Simulation summary

We ran rev-vdW-DF2 on the band of the Ir-H stretch of IrH bonded to 9 Ir and Si (one mode per cell) at the reacting site after the step SiH3* → SiH2* + H* (earlier: SiH4 dissociates at its bond to H) on clean Ir(111) (1.0 nm² cell) (remark: one H had left the Si atom beforehand, which the equation doesn't show; the product may have lower forms) and found that its mean length of the stretching bonds is 1.617 Å.
When the reaction SiH3CH3* → CH3* + SiH3* on Si-terminated Mo3Si(110) precovered with 3.7 N(CH3)2 per nm² (1.35 nm² cell) is calculated with harmonic transition-state theory on optB88-vdW//rev-vdW-DF2 (remark: the same calculation in rev-vdW-DF2 missed its lab check on clean surfaces' barriers; the layer rearranges into a higher form than its reference, and a lower one may exist; the search may have missed a lower arrangement of the layer), the log10 of the forward rate constant in s⁻¹ (200 °C) is -1.8, the log10 of the forward rate constant in s⁻¹ (300 °C) is 0.7, the log10 of the forward rate constant in s⁻¹ (400 °C) is 2.5, the log10 of the backward rate constant in s⁻¹ (300 °C, per site at unit coverages) is 7.7 and the log10 of the reaction probability per collision from the gas (300 °C, if the layer doesn't block it) is -7.4.
We ran r²SCAN-D4/SMD//B3LYP-D4 with no outer waters on the aqueous conversion of [Co(C2O4)(OH)(H2O)3] (octahedral, singlet, ligand bound by 2 carboxyl O) to [Co(C2O4)(OH)(H2O)3] (octahedral, quintet, ligand bound by 2 carboxyl O) (ligand, in any protonation state: oxalate) (remark: not checked against measurements) and found that its standard Gibbs energy change at 25 °C is 24.6 kJ/mol.
We ran ωB97M-V/C-PCM//B3LYP-D4 on the aqueous cleavage of the Si-H bond of SiH2(OH)-H by OH⁻ (3 further explicit waters, etchant at 1 mol/L, an alternative to the lowest path found, associative path) (remark: this method missed its lab check) and found that its Gibbs energy barrier at 25 °C (largest rise from the reactants or any minimum reached first) is 61.4 kJ/mol.
We ran PBEsol ΔSCF on r²SCAN+rVV10 geometries on an O atom (in Cl4MoO; bonded to Mo, and to Ta of the surface) of reacted MoOCl4 (split into Cl4Mo (on N and Ta) and O (on Ta)) on TaN(100) (cubic, clean, distorted) (coverage 0.65 per nm²) (remark: its lab check passed, but had no case like this; the thin slab distorts; the surface is metastable, as it has a lower form; the slab is probably too thin, so it may be 0.4 eV off; other products may be lower) and found that its core-level O 1s binding energy (from the Fermi level, calibrated to one measured line) is 530.41 eV.
When an O atom (neighbours Ga at 1.83 Å (which has 4 O), Zn at 1.97 Å (5 O), In at 2.05 Å (5 O); 3.6 Å from the defect) at an O vacancy (charge 0; the missing O was bonded to 2 Ga and 2 Zn; nearest metals Ga at 1.3 Å, Zn at 1.8 Å, Zn at 2.0 Å, Ga at 2.4 Å and Ga at 3.2 Å) in amorphous In-Ga-Zn-O (In:Ga:Zn = 1:2:1) is calculated with LAK with a full core hole on r²SCAN geometries (remark: such values missed their lab check; a learned potential made the glass; includes a lasting rearrangement of the glass), the shift of the onset of the O K-edge absorption (relative to the same atom without the defect) is -0.03 eV and the shift of the centroid of the O K-edge absorption (relative to the same atom without the defect) is -0.03 eV.
When an O atom (bonded to 3 In; 3.69 Å from the defect) at an O vacancy with one H 2.1 Å away (charge -1; as H on metal; the missing O was bonded to 3 In; the metals nearest to the vacant site are In at 1.7 Å, In at 1.8 Å, In at 2.2 Å, In at 3.6 Å and In at 3.9 Å) in a-InZnO (In:Zn = 5:1) is calculated with r2SCAN (remark: such values missed their lab check; a learned potential made the glass; the structure isn't a minimum in HSE06; metals trap two of the electrons, and in HSE06 such forms are almost never as stable as charge +1), the quadrupole coupling C_Q of ¹⁷O is 5.63 MHz and the field-gradient asymmetry η is 0.49.
When an F atom (in F4Mo; bonded to Mo; F-Mo 1.83 Å) of reacted MoF6 (split into F4Mo (on Ga and O) and 2 × F (on Ga)) on bare β-Ga2O3(010) (coverage 0.73 per nm²) is calculated with PBEsol ΔSCF on r²SCAN+rVV10 geometries (remark: not checked against measurements; the surface is metastable, as it has a lower form; other products may be lower; less sure, as electrons probably drifted into a level that the hole pulls down), the core-level F 1s binding-energy shift (relative to F bonded to Mo in gaseous MoF6) is -2.20 eV.
We ran PBEsol on r²SCAN geometries on an additional hafnium atom in the amorphous TaB2 matrix (relaxed from the largest voids, mean over sites) (remark: the same calculation in r2SCAN missed its lab check; a learned potential made the glass; other atoms move most in some hops; some hops don't start from their lowest state; the glass settled further at some sites; single hops understate the barrier to diffusion) and found that its barrier of the easiest single hop is 3.15 eV and its solution energy at the easiest hop's saddle (against bulk Hf) is 2.49 eV.
We ran r²SCAN ΔSCF on r²SCAN+rVV10 geometries on a Si atom (in ClH2Si; bonded to 2 H and Cl, and to F of the surface) of reacted SiH2Cl2 (split into ClH2Si (on Al and F) and Cl (on Al)) on F-covered AlN(0001) (3 F per 4 topmost Al) (coverage 1.00 per nm²) (remark: not checked against measurements; the slab has an unscreened polarization field; other products may be lower) and found that its core-level Si 2p3/2 binding-energy shift (relative to Si bonded to 2 H and 2 Cl in gaseous SiH2Cl2) is 0.97 eV, its initial-state part of the Si 2p3/2 shift (relative to Si bonded to 2 H and 2 Cl in gaseous SiH2Cl2) is 1.83 eV and its final-state (screening) part of the Si 2p3/2 shift (relative to Si bonded to 2 H and 2 Cl in gaseous SiH2Cl2) is -0.86 eV.
We ran LAK on r²SCAN geometries on a Zn atom (neighbours O at 1.93, 1.95, 2.08, 2.20 and 2.39 Å; nearest metal Zn at 2.95 Å; 2.58 Å from the defect) at interstitial H (charge +1; as a hydroxyl; nearest metals Zn at 2.6 Å, Ga at 2.8 Å, In at 2.8 Å, In at 2.8 Å and Ga at 2.9 Å) in amorphous In-Ga-Zn-O (In:Ga:Zn = 2:1:3) (remark: such values missed their lab check; a learned potential made the glass; includes a lasting rearrangement of the glass; the sign means little, as η is near 1) and found that its quadrupole coupling C_Q of ⁶⁷Zn is -21.2 MHz and its field-gradient asymmetry η is 0.92.
When a Cl atom (bonded to P; one of 3 alike) of intact adsorbed PCl3 on H/Ru(0001) (1 ML, fcc hollow) (coverage 0.99 per nm²) is calculated with r²SCAN ΔSCF on r²SCAN+rVV10 geometries (remark: its lab check passed, but had no case like this), the core-level Cl 2p3/2 binding energy (from the Fermi level, calibrated to one measured line) is 199.40 eV.
When a free-standing Hf0.5Zr0.5O2 slab (parent phase: polar orthorhombic Pca21, orientation: (100), cation layers: 6) (polar axis c, Hf and Zr in alternate planes, 1×2 cell, bare, doped with 1 La for Hf and 1 F for O per 51 Å² cell, dopants in the second cation layer at the face with the lower vacuum level before doping) is calculated with r²SCAN+rVV10 (remark: not checked against measurements), the mean effective coordination number of La is 6.5, the mean bond length of La is 2.367 Å, the mean Bader charge of La is 2.16 e, the mean number of cations bound to F is 3, the mean bond length of F is 2.350 Å and the mean Bader charge of F is -0.82 e.
We ran r2SCAN on a Ga atom (bonded to 5 O at 1.89 to 1.98 Å) in a-InGaO (In:Ga = 1:5) (defect-free, quenched sample 4) (remark: such values missed their lab check; a learned potential made the glass) and found that its quadrupole coupling C_Q of ⁷¹Ga is 26.0 MHz and its field-gradient asymmetry η is 0.55.
We ran r²SCAN+rVV10 on an isolated Ti atom adsorbed on the bare (101) facet of anatase TiO2 (remark: the adatom is metastable, as it's lower once it enters or rearranges the surface) and found that its distance to the nearest O atom (at its lowest site) is 1.90 Å, its height above the clean surface's outermost atom (at its lowest site) is 0.31 Å, its Bader charge (at its lowest site) is 1.85 e and its magnitude of its Hirshfeld spin moment (at its lowest site) is 0.94 μB.
When the reaction Zn* + 2 F* + 2 Hacac(g) → Zn vacancy + Zn(acac)2(g) + 2 HF(g) at a top Zn atom (originally bonded to 5 F) on ZnF2(101) surface (1.32 nm² cell) is calculated with RPBE//r²SCAN+rVV10 (remark: r2SCAN+rVV10 missed its lab check on which materials etch), the overall reaction energy per atom removed is 1.53 eV.